Simulation summary

Task: estimate the scalar-relativistic r2SCAN result for the isolated neutral Ni–Ag diatomic system (sign convention: + for a positive Ag end, state: lowest found).
Answer: dipole moment at a separation of 0.7 Å 1.76 D, dipole moment at a separation of 0.8 Å 1.97 D, dipole moment at a separation of 0.9 Å 2.09 D, dipole moment at a separation of 1 Å 2.00 D, dipole moment at a separation of 1.1 Å 1.47 D and dipole moment at a separation of 1.2 Å 0.66 D

Task: estimate the LDA on PBEsol geometries result for randomly placed Al atoms on Ca sites in Al4Ca [I4/mmm] (6.0 per 100 lattice sites, or 30% of the Ca sites) (remark: the lattice partly rebuilt itself on relaxing; a cell changed shape, which a film might not allow).
Answer: electronic density of states at the Fermi energy, N(E_F) 0.41 states/(eV atom)

Q: What does ωB97X-D3(BJ) give for gaseous BOBr⁻ (doublet, anion of: bromooxoboron)?
A: The zero-point vibrational energy is 0.146 eV.

Task: estimate the RPBE//r2SCAN+rVV10 result for the reaction Al* + BBr3(g) → [1 B in Al's place]* + AlBr3(g) at a top Al atom (originally bonded to 3 O) on bare amorphous Al2O3 (1.11 nm² cell) (remark: not checked against measurements; one patch of a glass that a learned potential made).
Answer: ΔE_rxn of the conversion -1.85 eV